Cd4Mg2Se3Te3 [Cm, #8], Sb_Mg defect (next to 3 Se and 1 Te), 1-in-6 replacement | PBEsol (remark: doubtful: the moment doesn't fit the electron count, so bands are partly filled on this k-mesh) | net spin moment of the cell 0.750 μB | largest spin moment on one atom 0.237 μB